{"formula": "NaLiTa2O6", "sg": "R3", "xc": "DFT (PBE)", "remark": "doubtful", "electron effective mass m* [m₀]": 0.91}
{"formula": "GaCuSeS", "sg": "I212121", "case": "SL with (m, n) = (1, 1)", "xc": "BLYP", "electron effective mass m* [m₀]": 0.06}
{"formula": "2H-aluminum phosphide", "xc": "DFT (r2SCAN)", "electron effective mass m* [m₀]": 0.32}
{"formula": "SnPbSTe", "sg": "R3m", "xc": "mBJ", "electron effective mass m* [m₀]": 0.18}
{"formula": "ordered SnS1.5Te0.5", "sg": "C2", "xc": "DFT (PBE)", "electron effective mass m* [m₀]": 0.36}
{"formula": "PdBrCl", "sg": "P2/c", "case": "SL with (m, n) = (2, 2)", "xc": "PBE+rVV10L", "electron effective mass m* [m₀]": 0.69}
{"formula": "2H-tungsten diselenide", "sg": "P63/mmc", "xc": "GFN1-xTB (tight binding)", "electron effective mass m* [m₀]": 0.56}
{"formula": "SnZrGeSiO8", "sg": "Pm", "case": "SL with (m, n) = (1, 1)", "xc": "DFT (r2SCAN)", "electron effective mass m* [m₀]": 0.40}
{"formula": "ordered Hf0.5Ti0.5SiC2", "sg": "P3m1", "case": "SL with (m, n) = (1, 1)", "xc": "DFT (PBEsol)", "electron effective mass m* [m₀]": 0.55}
{"formula": "ordered Hf0.5Zr0.5PdSn", "sg": "P-4m2", "case": "SL with (m, n) = (2, 2)", "xc": "DFT (PBEsol)", "remark": "doubtful", "electron effective mass m* [m₀]": 0.50}
{"formula": "Ge2N2O", "sg": "Cmc21", "xc": "DFT (PBE)", "electron effective mass m* [m₀]": 0.33}
{"formula": "ordered Sc0.5Al0.5BN2", "sg": "P3m1", "case": "SL with (m, n) = (1, 1)", "xc": "DFT (PBEsol)", "electron effective mass m* [m₀]": 1.15}